According to HSE, Fe2PtPdSi2 (P4mm) has an electronic density of states near the Fermi level (within about 0.4 eV) of 0.307 states/eV per atom, a DOS spin polarization near EF of -22.22 % and a maximum local spin moment of 2.618 μ_B.
According to r²SCAN+SOC, Si substituting for Ge in Ti2GeN (R-3m) (1 in 7) has an electronic density of states near the Fermi level (within about 0.4 eV) of 0.646 states/eV per atom.
According to r²SCAN, Zn incorporated on the In sublattice (Zn_In) in Ti6MnIn2 (P-62m) (1-in-6 replacement) has an electronic density of states near the Fermi level (within about 0.4 eV) of 1.078 states/eV per atom.
According to AM05, ZrBi (P4/nmm) has an electronic density of states near the Fermi level (within about 0.4 eV) of 0.592 states/eV per atom.
At the GGA-PBEsol level, Hf substituting for Ta (next to 7 Mo, 4 Ta and 3 W) in Ta4W2Mo3 (P-3m1) (6.25% Hf) shows an electronic density of states near the Fermi level (within about 0.4 eV) of 0.646 states/eV per atom.
According to optB88-vdW, Cd substituting for Cu in Pt7Cu (Fm-3m) (1 in 4) has an electronic density of states near the Fermi level (within about 0.4 eV) of 1.126 states/eV per atom.
At the AM05 level, a neutral Pd-on-Bi antisite (4-fold site) in Sr2Pd4GeBi3 (P-4m2) (30-atom cell) shows an electronic density of states near the Fermi level (within about 0.4 eV) of 0.535 states/eV per atom.
At the GGA-PBEsol level, Ni substituting for Fe in MnFe2Co9 (P4/mmm) (12.5% Ni) (remark: doubtful) shows an electronic density of states near the Fermi level (within about 0.4 eV) of 1.225 states/eV per atom, a DOS spin polarization near EF of -31.33 %, a net spin magnetic moment per cell of 67.2 μ_B and a maximum local spin moment of 2.534 μ_B.